Simulation summary

Crystal; Space group; Case; Method; Remark; Result
Σ43 (761)[-111] symmetric tilt grain boundary in bcc Mo; -; -; LAK + Landauer transport; "the same calculation in r2SCAN missed its lab check; may not be converged"; "resistance-area product 0.653 fΩ m²; electron reflection coefficient R (mean) 42.4 %; area-normalized Landauer conductance 0.6490 ×10¹⁵ S/m²"
gas-phase reaction As(OH) → As + OH; -; -; a collision-limit estimate on ωB97M(2)//PBE0-D3(BJ); not checked against measurements; "log10 of the upper limit to the high-pressure-limit rate constant (s⁻¹) at 200 °C -19.6; log10 of the upper limit to the high-pressure-limit rate constant (s⁻¹) at 300 °C -13.5; log10 of the upper limit to the high-pressure-limit rate constant (s⁻¹) at 400 °C -9.2"
Rh(CH2CHCHCH2)Cp adsorbed on Rh(211) precovered with 11.2 H per nm²; -; 1.78 nm² surface supercell; rev-vdW-DF2; "this method missed its lab check on clean surfaces; it binds differently on the clean surface"; weakening of adsorption relative to the clean surface (positive if weaker) 1.00 eV
gas-phase ion-pair formation e⁻ + RhCp(C4H6) → Rh(C4H6)⁺ + Cp⁻ + e⁻; -; ligand: butadiene; PBE0-D3(BJ)//ωB97X-D3(BJ); not checked against measurements; reaction threshold energy from thermochemistry at 0 K 8.79 eV
Dy2O3; Ia-3; Sn on Dy's site, on the 8a site with 6 O neighbours at a mean 2.28 Å; r2SCAN with HSE06 band edges; "the host's gap may be too narrow; this method missed its lab check; 4f levels left out"; "(+/−) thermodynamic transition level above the valence band edge 3.98 eV; (+/−) thermodynamic transition level below the conduction band edge 1.47 eV"
Al-Re compound Al6Re; Cmcm, No. 63; V_Al defect; r2SCAN; not checked against measurements; "migration volume ΔVm (∥ a) -1.2 Å3; Vineyard prefactor for migration along a 3.5 THz; absolute value of the saddle-point imaginary phonon frequency for diffusion along a 2.4 THz"
the aqueous cleavage of the Si-H bond of Si(SiH3)3-H (a cluster model of silicon) by HF2⁻; -; 3 further explicit waters, etchant at 1 mol/L, associative path; LC-ωPBE-D3(BJ)/SMD//B3LYP-D4; "this method missed its lab check; the change with temperature is unreliable"; log10 of the reaction rate per bond in 1/s from the Eyring equation at 80 °C with 1 M etchant -1.5
SiHI3(a) → SiHI2(a) + I(a) on the Si-terminated (111) face of NiSi2; -; -; r2SCAN+rVV10//rev-vdW-DF2; not checked against measurements; ΔrE for separately adsorbed species -1.31 eV
4H-SiC; P63mc; interstitial O, 4H polytype, charge -2; HSE06; -; "d(O–Si) to the closest Si atom 1.77 Å; radial force constant of the shortest O–Si pair 7.4 eV/Å²; 2nd to 4th shortest O–Si interatomic distance 1.79 Å; O–Si stretching force constant for the 2nd to 4th nearest Si atoms 5.4 eV/Å²; O–C interatomic distance (3 closest C neighbours) 2.30 Å; O–C bond-stretching stiffness for each of the 3 C atoms closest to O 9.2 eV/Å²"
reaction PdO2(g) + e⁻ → PdO⁺(g) + O⁻(g) + e⁻; -; -; ωB97M-V//ωB97X-D3(BJ); "not checked against measurements; a ground state's spin is unsure; spin-contaminated"; reaction threshold energy from thermochemistry at 0 K 9.72 eV
a shorted capacitor of tetragonal (P4mm) KNbO3 (001) between Pt(001) electrodes; -; 17 cation planes thick, ending in NbO2, fcc Pt strained to fit the film, abrupt single-domain model, planes counted from the interface that the polarization points away from; r2SCAN+rVV10; not checked against measurements; "out-of-plane polar displacement of cations relative to anions in cation layer 1 0.01 Å; out-of-plane polar displacement of cations relative to anions in cation layer 2 0.11 Å; out-of-plane polar displacement of cations relative to anions in cation layer 3 0.13 Å; out-of-plane polar displacement of cations relative to anions in cation layer 4 0.08 Å; out-of-plane polar displacement of cations relative to anions in cation layer 5 0.13 Å; out-of-plane polar displacement of cations relative to anions in cation layer 6 0.08 Å"
oxygen vacancy near the a-SiO2/a-InGaZnO4 interface (model 2); -; 1.3 Å into the amorphous InGaZnO4 from interface 2, total charge 0, reaction: the O vacancy + H2 → 2 H on its cations; r2SCAN + harmonic transition-state theory; "one path at one site in one model; an end point may not be fully relaxed; more than one step, with one saddle converged; only H's modes are counted; no tunnelling; not checked against measurements"; "kr,H/kr,D at 125 °C 1.8; kr,H/kr,D at 400 °C 1.6"
a-SiO2 slab with 4.1 surface OH per nm²; -; "reaction O-H* + MoCl5 → O-MoCl4* + HCl at a full inhibitor layer of butanoic acid (bound by nPrCOOH + OH* → C4H7O2* + H2O; 3.4 per nm²), less one molecule per cell,, surface cell area 1.45 nm², p = 10 Pa"; transition-state theory on r2SCAN+rVV10; "not checked against measurements; an unconfirmed saddle; one patch of a glass that a learned potential made; the separated products may be too high; the slab has a lower form; with estimated vibrations"; "log10 of the site-normalized net reaction rate in s⁻¹ at 250 °C, with competing channels neglected 1.3; log10 of the site-normalized net reaction rate in s⁻¹ at 400 °C, with competing channels neglected 0.8; log10 of the site-normalized net reaction rate in s⁻¹ at 550 °C, with competing channels neglected 0.6"
two-atom system of uncharged Ar and Cu in free space; -; lowest of the calculated electronic states; scalar-relativistic r2SCAN; -; "E_HOMO at R = 0.5 Å -2.64 eV; E_HOMO at R = 0.6 Å -1.80 eV; E_HOMO at R = 0.7 Å -2.59 eV; E_HOMO at R = 0.8 Å -3.16 eV; E_HOMO at R = 0.9 Å -3.51 eV; E_HOMO at R = 1 Å -3.71 eV"
monoclinic HfO2(-111) hydroxylated to 2.3 bridged and 2.3 terminal OH groups/nm²; -; "Hf atom (in ClHHfO; bonded to O and Cl, and to 2 O of the surface) of the adsorbed product of the step (O)2HfCl2* + H2O → (O)2HfCl(OH)* + HCl (earlier: HfCl4 binds at O-H and loses Cl as HCl, then the grafted group loses Cl as HCl to another O-H), 0.76 nm⁻² coverage"; r2SCAN+rVV10; the product may have lower forms; "d_Hf-O 2.02 Å; d_Hf-Cl 2.36 Å; d_min(Hf_ads–O_surf) 1.88 Å; d_max(Hf–O) to the surface 1.91 Å; vertical distance above the highest heavy atom of the adsorbate-free surface 0.8 Å"
gas-phase ion-pair formation e⁻ + AlBr3(NHMe2) → AlBr3⁻ + HNMe2⁺ + e⁻; -; -; B2GP-PLYP-D3(BJ)//ωB97X-D3(BJ); not checked against measurements; reaction threshold energy from thermochemistry at 0 K 8.54 eV
zircon-type hafnium silicate; -; Si_Hf defect, charge +1, spin 1/2, about C1 symmetry, nucleus: O with 1 Si at 1.63 Å and 2 Hf at 2.13 to 2.24 Å, 2.65 Å from the atom with the most spin; PBEsol on HSE06 geometries; a lower, rearranged state exists; "isotropic hyperfine parameter a for ¹⁷O -2.58 MHz; electron–nuclear dipolar coupling constant T for ¹⁷O (A∥ = A_iso + 2T) -6.67 MHz; electric quadrupole interaction constant eQV_zz/h of O-17 -2.44 MHz; net unpaired spin inside the atomic Voronoi polyhedron 0.041 electrons"
TiO2 (rutile); -; P1 film in (101) orientation, strained +3% along both in-plane directions; r2SCAN+rVV10; not checked against measurements; "mean bond distance around Ti 1.957 Å; length of the shortest bond to any titanium atom 1.867 Å; effective coordination number (ECoN) of Ti 5.6; max. Ti displacement from ideal site 0.15 Å; max. O displacement from ideal site 0.04 Å"
am-InGaZnO4; -; "O atom (bonded to 1 In and 2 Ga; 3.79 Å from the defect) at an O vacancy (charge 0; the missing O was bonded to 3 In and 1 Ga; nearest metals Ga at 1.8 Å, In at 2.0 Å, In at 2.3 Å, In at 2.6 Å and Ga at 3.6 Å)"; r2SCAN; "not checked against measurements; a learned potential made the glass; it may ionize in a larger cell; with the core hole its sign may differ"; "initial-state O 1s core-level shift (CLS) from the mean O binding energy in the defect-free film 0.13 eV; initial-state oxygen 1s core-electron binding energy minus that of the same atom without the defect 0.01 eV"
GaAl7N8; Cm; Ta on Ga's site, an ordered alloy; HSE06; -; "ZPL energy for hole capture by the +1 charge state 3.29 eV; lattice relaxation energy for hole capture by the +1 charge state 0.79 eV; average phonon energy for hole capture in charge state +1 87 meV; lower bound on the HR factor for hole capture at charge +1 9.1; crossing-point barrier for nonradiative multiphonon hole capture by the center in charge state +1 1.98 eV; peak photon energy emitted if hole capture by the +1 charge state is radiative 2.50 eV"
non-resonant production of the Rh⁺/I⁻ ion pair by electron impact on gaseous RhI; -; -; r2SCAN-D4//ωB97X-D3(BJ); "not checked against measurements; an atom's spin-orbit lowering may be too small"; reaction threshold energy from thermochemistry at 0 K 7.38 eV
CH3N(CH3)CCH adsorbed on Al/Ni-terminated NiAl(110); -; -; rev-vdW-DF2; this method missed its lab check on binding energies; "harmonic Gibbs free energy of adsorption at 10 Pa and 200 °C -1.05 eV; harmonic Gibbs free energy of adsorption at 10 Pa and 300 °C -0.77 eV; harmonic Gibbs free energy of adsorption at 10 Pa and 400 °C -0.49 eV"
unsupported (110) thin film of fluorite-structured CeO2 (Fm-3m) with 8 cation layers; -; NH3 uptake: 1 per 42 Å² per face; one-shot HSE06 on r2SCAN+rVV10 orbitals and geometries; "not checked against measurements; sensitive to the arrangement of H; one-shot gaps come out too wide in this compound; the k-mesh can miss a band edge"; "χ (mean of both faces) 0.97 eV; calculated Eg (counting any surface states) 4.2 eV"
free-standing (010) slab of monoclinic (P21/c) ZrO2 with 6 cation layers; -; HCl uptake: 1 per 27 Å² per face; r2SCAN+rVV10; "not checked against measurements; sensitive to the arrangement of H; the k-mesh can miss a band edge"; "mean IE of the two faces 8.01 eV; χ (mean of both faces) 4.08 eV; calculated Eg (counting any surface states) 3.9 eV"